Calculated properties

## HfZrCo2Zn [Imm2]
r2SCAN-L results
near-Fermi-level density of states (DOS, window half-width ≈ 0.4 eV): 0.868 states/eV per atom

## ScTiCu4Al2 [Fddd], substitutional lutetium impurity at the scandium site, substitution level 1/4
HSE06 hybrid DFT results
near-Fermi-level density of states (DOS, window half-width ≈ 0.4 eV): 0.248 states/eV per atom

## Mn4AuSiC2 [P-6m2], neutral silicon-on-gold antisite, 32-atom supercell
r2SCAN+rVV10 results
near-Fermi-level density of states (DOS, window half-width ≈ 0.4 eV): 0.485 states/eV per atom
spin polarization near the Fermi level: -37.26 %
total magnetization of the cell: 39.11 Bohr magnetons
max. atomic spin moment m_s: 2.659 Bohr magnetons

## MgRhCoSi [F-43m], neutral magnesium-on-cobalt antisite, 32-atom supercell
DFT-LDA results
near-Fermi-level density of states (DOS, window half-width ≈ 0.4 eV): 0.452 states/eV per atom

## Ge5Si2C9 [Pm], Li substituting for Si (next to 1 C), 12.5% Li
vdW-DF results
near-Fermi-level density of states (DOS, window half-width ≈ 0.4 eV): 0.153 states/eV per atom

## PtNi5Al6 [P4/mmm], neutral Ni-on-Pt antisite, 48-atom cell
vdW-DF-cx results
near-Fermi-level density of states (DOS, window half-width ≈ 0.4 eV): 0.416 states/eV per atom

## CrIr3 [Pm-3m], substitutional nickel impurity at the iridium site, 16.7% Ni substitution
DFT (PBEsol) results
near-Fermi-level density of states (DOS, window half-width ≈ 0.4 eV): 1.001 states/eV per atom
spin polarization near the Fermi level: 36.95 %
total magnetization of the cell: 2.359 Bohr magnetons
max. atomic spin moment m_s: 1.656 Bohr magnetons

## TaNbMoAl9 [Cm], neutral niobium-on-aluminum antisite (next to 8 Al, 2 Mo and 2 Ta), 36-atom supercell
r2SCAN+rVV10 results
near-Fermi-level density of states (DOS, window half-width ≈ 0.4 eV): 0.276 states/eV per atom
spin polarization near the Fermi level: 1.04 %
total magnetization of the cell: 0.574 Bohr magnetons
max. atomic spin moment m_s: 0.208 Bohr magnetons

## ZrTi4N2 [R-3m], neutral zirconium vacancy defect, 28-atom supercell
HSE06 hybrid DFT results
near-Fermi-level density of states (DOS, window half-width ≈ 0.4 eV): 0.583 states/eV per atom

## Sc5Al3 [C2/m], substitutional germanium impurity at the aluminum site (next to 12 Sc), substitution level 1/12
HISS results
near-Fermi-level density of states (DOS, window half-width ≈ 0.4 eV): 0.599 states/eV per atom

## Pt [P63/mmc]
vdW-DF results
near-Fermi-level density of states (DOS, window half-width ≈ 0.4 eV): 1.554 states/eV per atom

## Mn2B [I4/mcm]
r2SCAN meta-GGA results
near-Fermi-level density of states (DOS, window half-width ≈ 0.4 eV): 0.937 states/eV per atom

## Na2RuF6 [P-31m], neutral Ru-on-Na antisite, 27-atom cell
r2SCAN meta-GGA results
near-Fermi-level density of states (DOS, window half-width ≈ 0.4 eV): 0.282 states/eV per atom
spin polarization near the Fermi level: -94.20 %
total magnetization of the cell: 5 Bohr magnetons
max. atomic spin moment m_s: 1.031 Bohr magnetons

## SrMg8Ir4 [I4/mmm], neutral iridium vacancy defect, 52-atom supercell
LAK results
remark: doubtful: the cell's symmetry or starting geometry may have kept it from a lower structure
near-Fermi-level density of states (DOS, window half-width ≈ 0.4 eV): 0.616 states/eV per atom

## orthorhombic Cu2GeSe3, substitutional ruthenium impurity at the copper site, substitution level 1/10
HSE12s results
near-Fermi-level density of states (DOS, window half-width ≈ 0.4 eV): 0.183 states/eV per atom

## TiCo4Pt [F-43m], substitutional nickel impurity at the cobalt site, substitution level 1/16
DFT (PBEsol) results
near-Fermi-level density of states (DOS, window half-width ≈ 0.4 eV): 1.300 states/eV per atom
spin polarization near the Fermi level: -58.48 %
total magnetization of the cell: 20.73 Bohr magnetons
max. atomic spin moment m_s: 1.496 Bohr magnetons